Computed values

crystal; space group; method; volume [Å³/atom]
Sr3AlGaAs4; C2; PBEsol; 26.4
Pb6STe2Se3; C2/m; GFN1-xTB (tight binding); 26.7
PtPdNi2Si2; P4mm; PBEsol; 12.5
Mg8HfZr3Pb4; I4/mmm; HSE06; 21.9